Computed values

According to r²SCAN+rVV10, the (010) surface of MgMo3S4 (P-1) has a surface energy of 0.55 J/m².
According to r²SCAN, the LaNi4As2(100) surface (P42/mnm, No. 136) has a surface energy of 1.16 J/m².